{"compound": "Mo", "space_group": "Im-3m", "system": "F-S pair (F off-centre on a vacant Mo site and S on Mo's site), 108-site supercell", "method": "r²SCAN", "remark": "not checked against measurements; may include binding to the vacancy beside F; the two sharing one site, which wasn't tried, may be lower; only an order of magnitude, with no vibrational entropy", "log₁₀ K_pair at 100 °C (dilute-limit equilibrium ratio of pair concentration to the product of isolated-solute concentrations, all per host atom)": 17.1, "log₁₀ K_pair at 400 °C (dilute-limit equilibrium ratio of pair concentration to the product of isolated-solute concentrations, all per host atom)": 9.4}
{"compound": "cubic Cu", "space_group": "Fm-3m", "system": "interstitial H paired with Rh substituting for Cu, 108 atoms in the defect-free supercell", "method": "PBEsol on rescaled r2SCAN geometries", "remark": "not checked against measurements; only an order of magnitude, with no vibrational entropy", "log₁₀ K_pair at 100 °C (dilute-limit equilibrium ratio of pair concentration to the product of isolated-solute concentrations, all per host atom)": 3.6, "log₁₀ K_pair at 400 °C (dilute-limit equilibrium ratio of pair concentration to the product of isolated-solute concentrations, all per host atom)": 2.4}